Simulation summary

HSE06 hybrid DFT predicts that Rb3LaIrO6 (rubidium lanthanum iridium oxide) in P63/mmc has a calculated E_gap of 2.0 eV. r²SCAN+rVV10 predicts that the (331) surface of RhPtAs in Fm-3m has a workfunction of 4.9 eV.